Computed values

HSE06-D3//r2SCAN+rVV10 gives adsorbed NbCl5 on alpha-quartz SiO2(0001), 9.7 geminal SiOH/nm² (molecular adsorption, coverage 0.70 nm⁻²) (remark: the same calculation in r2SCAN+rVV10 missed its lab check) an adsorption energy E_ads (negative = exothermic) of -0.94 eV. ωB97X-D3(BJ) predicts that gaseous PtCl⁺ (triplet, cation of: platinum monochloride) has a Pt–Cl interatomic distance of 2.130 Å. r2SCAN on r2SCAN+rVV10 geometries gives the 5-cation-layer unsupported (011) slab of polar Pmn2_1 HfO2 (indexed on a 3.4 × 5.1 × 3.8 Å cell, with 4 H2O taken up on each face per 43 Å² cell, faces named by its polarization as cut) (remark: not checked against measurements; the film left that phase as it relaxed, and what it became depends on the search) a surface excess energy per unit area relative to the parent crystal and gaseous H2O at 0 K, averaged over both sides of -0.735 J/m2 and an E_form from bulk monoclinic P21/c and free molecular H2O at 0 K of -74.3 meV per cation. scalar-relativistic LDA predicts that the Se–Zr pair (neutral atoms, isolated) (lowest-lying state found, unrestricted orbitals) (remark: unlike r2SCAN's) has a twice the total spin projection (2S_z) at 2.2 Å of 0.00. B2GP-PLYP-D3(BJ)//ωB97X-D3(BJ) gives the gas-phase ion-pair dissociation e⁻ + CoHCl2 → CoCl2⁺ + H⁻ + e⁻ (remark: not checked against measurements; spin-contaminated) a thermochemical threshold Eth(0 K) of 10.95 eV. transition-state theory on rev-vdW-DF2//r2SCAN+rVV10 predicts that the reaction O-H* + MoCl5 → O-MoCl4* + HCl at a full inhibitor layer of acetic acid (bound by AcOH + OH* → C2H3O2* + H2O; 5.4 per nm²) on amorphous Al2O3 surface with an OH density of 7.2 nm⁻² (1.11 nm² supercell, gas pressure 10 Pa) (remark: not checked against measurements; a higher saddle may lie on the way; a surface atom is drawn up, over an unknown barrier; an unconfirmed saddle; one patch of a glass that a learned potential made; other bonds change too; the reference layer relaxed to a lower form; the slab has a lower form; with estimated vibrations) has an Arrhenius activation energy of the surface reaction starting from the adsorbed state at 400 °C of 2.72 eV, a decadic logarithm of the rate coefficient in s⁻¹ for reaction out of the adsorbed state at 400 °C of -7.2 and a log10 of the reaction probability at 400 °C of -20.3. ωB97M-V//ωB97X-D3(BJ) predicts that TiCl(NH2)2⁺ formation from gaseous TiCl2(NH2)2⁺ by neutral loss of Cl (remark: not checked against measurements) has a D(0 K) of 2.23 eV. r2SCAN+rVV10 gives Hf0.5Zr0.5O2 (polar orthorhombic Pca2₁) doped with Ba on 3.12% of the cation sublattice and charge-balanced by vacancies on 1.56% of O sites ((111) epitaxial film, 0% biaxial strain, alloy modeled by one Zr16Hf15BaO63 SQS) (remark: not checked against measurements) a lattice parameter a of 5.271 Å, a unit-cell dimension along the b axis of 5.044 Å and a lattice constant c of 5.086 Å. r2SCAN+rVV10 predicts that isolated Mg atom on substrate-free 1T-PtSe2 single layer with a cross-layer Se vacancy pair on nearest-neighbour top and bottom sites (remark: not checked against measurements; leaving the opening costs more) has a cross-layer diffusion barrier starting at the landing site of 0.98 eV. rev-vdW-DF2 gives the reaction cyclo[C(CH2CH3)CH(O)CHCHCHCH]* → PhEt* + O* on Ru(10-15) (PhEt: ethylbenzene) a length of the breaking C-O bond in the transition state of 1.74 Å, an imaginary frequency of the transition state (magnitude, rigid slab) of 334 cm-1, a total net Bader charge of the adsorbed species in the TS geometry of -0.88 e and a zero-point vibrational energy correction to the forward reaction barrier of -0.02 eV. HSE06 on r2SCAN geometries gives a Zn atom (with a share of the trapped electrons; neighbours O at 2.07, 2.17 and 2.21 Å; H at 1.74 Å; nearest metal Zn at 2.43 Å; 1.69 Å from the defect) at an O vacancy holding one H (charge -1; as H on metal; the missing O was bonded to 4 Zn; nearest metals Zn at 1.7 Å, Zn at 2.1 Å, Zn at 2.2 Å, Zn at 2.7 Å and Ga at 3.1 Å) in amorphous Ga-Zn oxide (Ga:Zn = 1:5) (remark: such values missed their lab check; a learned potential made the glass; it may ionize in a larger cell; metals trap two of the electrons, and in HSE06 such forms are almost never as stable as charge +1) a nuclear quadrupole coupling constant C_Q of ⁶⁷Zn of -14.6 MHz and a ηQ of 0.67. PBE0-D3(BJ) gives gaseous TaCl4(NEtMe) a shortest Ta-Cl bond length (center to ligand) of 2.309 Å, a maximum centre–ligand Ta–Cl bond distance of 2.338 Å, a distance from the central Ta to the ligand N atom of 1.899 Å, an IAO atomic charge at the Ta center of 1.37 e and a Bader partial charge on the Ta centre of 2.62 e.